L21 AuCuZn2, r2SCAN structure / r2SCAN + spin-orbit coupling + Boltzmann transport with a constant mean free path (remark: the same calculation in r2SCAN missed its lab check; the lattice has imaginary phonons at 295 K in one or more functionals) / effective carrier density derived from the magnitude of the averaged Hall coefficient at 295 K: 12.5 ×10²² cm⁻³ / μ_Hall/ℓ (T = 295 K, MFP ℓ in nm): 0.607 cm²/Vs
fcc Cs, r2SCAN structure / r2SCAN + Boltzmann transport with a constant mean free path (remark: this method missed its lab check) / effective carrier density derived from the magnitude of the averaged Hall coefficient at 295 K: 0.821 ×10²² cm⁻³ / μ_Hall/ℓ (T = 295 K, MFP ℓ in nm): 2.41 cm²/Vs
AsInPt5 (P4/mmm), r2SCAN structure / PBEsol + Boltzmann transport with a constant mean free path (remark: the same calculation in r2SCAN missed its lab check) / effective carrier density derived from the magnitude of the averaged Hall coefficient at 295 K: 1.51 ×10²² cm⁻³ / μ_Hall/ℓ (T = 295 K, MFP ℓ in nm): 1.02 cm²/Vs
Au4Lu (I4/m), r2SCAN structure / PBEsol + Boltzmann transport with a constant mean free path (remark: the same calculation in r2SCAN missed its lab check) / effective carrier density derived from the magnitude of the averaged Hall coefficient at 295 K: 2.69 ×10²² cm⁻³ / μ_Hall/ℓ (T = 295 K, MFP ℓ in nm): 1.43 cm²/Vs
hexagonal Laves phase LuOs2, r2SCAN structure / r2SCAN + spin-orbit coupling + Boltzmann transport with a constant mean free path (remark: the same calculation in r2SCAN missed its lab check; so anisotropic that a polycrystal's value can lie far from the mean) / effective carrier density derived from the magnitude of the averaged Hall coefficient at 295 K: 20.7 ×10²² cm⁻³ / μ_Hall/ℓ (T = 295 K, MFP ℓ in nm): 0.234 cm²/Vs
filled skutterudite LaOs4P12 (Im-3), r2SCAN structure / r2SCAN + Boltzmann transport with a constant mean free path (remark: this method missed its lab check) / effective carrier density derived from the magnitude of the averaged Hall coefficient at 295 K: 0.695 ×10²² cm⁻³ / μ_Hall/ℓ (T = 295 K, MFP ℓ in nm): 2.06 cm²/Vs
LaRh (Cmcm), r2SCAN structure, axes a < c < b / PBEsol + Boltzmann transport with a constant mean free path (remark: the same calculation in r2SCAN missed its lab check) / effective carrier density derived from the magnitude of the averaged Hall coefficient at 295 K: 1.54 ×10²² cm⁻³ / μ_Hall/ℓ (T = 295 K, MFP ℓ in nm): 1.54 cm²/Vs
KRh2P2 (I4/mmm), r2SCAN structure / r2SCAN + Boltzmann transport with a constant mean free path (remark: this method missed its lab check; so anisotropic that a polycrystal's value can lie far from the mean) / effective carrier density derived from the magnitude of the averaged Hall coefficient at 295 K: 1.10 ×10²² cm⁻³ / μ_Hall/ℓ (T = 295 K, MFP ℓ in nm): 2.34 cm²/Vs
AsCu2 (P4/nmm), r2SCAN structure / r2SCAN + spin-orbit coupling + Boltzmann transport with a constant mean free path (remark: the same calculation in r2SCAN missed its lab check) / effective carrier density derived from the magnitude of the averaged Hall coefficient at 295 K: 7.48 ×10²² cm⁻³ / μ_Hall/ℓ (T = 295 K, MFP ℓ in nm): 0.799 cm²/Vs
Hg (P6/mmm), r2SCAN structure / PBEsol + Boltzmann transport with a constant mean free path (remark: the same calculation in r2SCAN missed its lab check; the lattice has imaginary phonons at 295 K in one or more functionals) / effective carrier density derived from the magnitude of the averaged Hall coefficient at 295 K: 0.584 ×10²² cm⁻³ / μ_Hall/ℓ (T = 295 K, MFP ℓ in nm): 3.88 cm²/Vs
LaNi2B2C (I4/mmm), r2SCAN structure / PBEsol + Boltzmann transport with a constant mean free path (remark: the same calculation in r2SCAN missed its lab check) / effective carrier density derived from the magnitude of the averaged Hall coefficient at 295 K: 7.50 ×10²² cm⁻³ / μ_Hall/ℓ (T = 295 K, MFP ℓ in nm): 0.695 cm²/Vs
LaNi5P3 (Cmcm), r2SCAN structure, axes a < c < b / PBEsol + Boltzmann transport with a constant mean free path (remark: the same calculation in r2SCAN missed its lab check) / effective carrier density derived from the magnitude of the averaged Hall coefficient at 295 K: 3.77 ×10²² cm⁻³ / μ_Hall/ℓ (T = 295 K, MFP ℓ in nm): 0.935 cm²/Vs
1T-CoTe2, r2SCAN structure / LAK + Boltzmann transport with a constant mean free path (remark: the same calculation in r2SCAN missed its lab check; without dispersion, so weakly bound layers or chains may lie too far apart; so anisotropic that a polycrystal's value can lie far from the mean) / effective carrier density derived from the magnitude of the averaged Hall coefficient at 295 K: 1.93 ×10²² cm⁻³ / μ_Hall/ℓ (T = 295 K, MFP ℓ in nm): 2.01 cm²/Vs
Te3Y (Cmcm), r2SCAN structure, axes a < c < b / r2SCAN + Boltzmann transport with a constant mean free path (remark: this method missed its lab check; without dispersion, so weakly bound layers or chains may lie too far apart; so anisotropic that a polycrystal's value can lie far from the mean; numerically unsure, as it hardly conducts in one direction) / effective carrier density derived from the magnitude of the averaged Hall coefficient at 295 K: 1.92 ×10²² cm⁻³
Nb5Sb4 (I4/m), r2SCAN structure / PBEsol + Boltzmann transport with a constant mean free path (remark: the same calculation in r2SCAN missed its lab check) / effective carrier density derived from the magnitude of the averaged Hall coefficient at 295 K: 1.34 ×10²² cm⁻³ / μ_Hall/ℓ (T = 295 K, MFP ℓ in nm): 1.93 cm²/Vs
D023 Pd3Tl, r2SCAN structure / PBEsol + Boltzmann transport with a constant mean free path (remark: the same calculation in r2SCAN missed its lab check) / effective carrier density derived from the magnitude of the averaged Hall coefficient at 295 K: 0.441 ×10²² cm⁻³ / μ_Hall/ℓ (T = 295 K, MFP ℓ in nm): 3.43 cm²/Vs